Calculated properties

At the PBEsol ΔSCF on r2SCAN+rVV10 geometries level, a Cl atom (bonded to Mo; one of 2 alike) of intact adsorbed MoO2Cl2 on Si(100)-(2×1) with the dangling bond of every dimer atom saturated by one F (areal coverage of 0.85 per square nanometer) (remark: its lab check passed, but had no case like this; a bond of the surface opens; less sure, as electrons probably drifted into a level that the hole pulls down) shows a core-level Cl 2p3/2 binding energy (from the vacuum level of the adsorbate-free surface, calibrated to one measured line) of 204.77 eV. According to RPBE ΔSCF on r2SCAN+rVV10 geometries, a Cl atom (bonded to 3 Ru of the surface; one of 2 alike) of reacted WCl5 (split into Cl3W (on Ru) and 2 × Cl (on Ru)) on clean (0001) surface of ruthenium (areal coverage of 0.99 per square nanometer) (remark: its lab check passed, but had no case like this; other products may be lower) has a core-level Cl 2p3/2 binding energy (from the Fermi level, calibrated to one measured line) of 198.86 eV. According to PBEsol ΔSCF on r2SCAN+rVV10 geometries, a Cl atom (in Cl3HfOZn; bonded to Hf; one of 3 alike) of the adsorbed product of the step Zn-O-H* + HfCl4 → Zn-O-HfCl3* + HCl (earlier: ZnMe2 binds at O-H and loses Me as CH4, then H2O replaces the grafted group's Me with OH, releasing CH4) on α-cristobalite SiO2 (101) with silanol number αOH = 4.9 nm⁻² (single silanols) (areal coverage of 0.61 per square nanometer) (remark: its lab check passed, but had no case like this; the product may have lower forms) has a core-level Cl 2p3/2 binding energy (from the vacuum level of the adsorbate-free surface, calibrated to one measured line) of 205.05 eV.